Task: estimate the DFT (PBEsol) result for GaCoFeV (P4₂/mmc).
Answer: volume 11 Å3/atom

Q: What does r2SCAN meta-GGA give for Te2SeSO8 (Cm)?
A: The volume is 15 Å3/atom.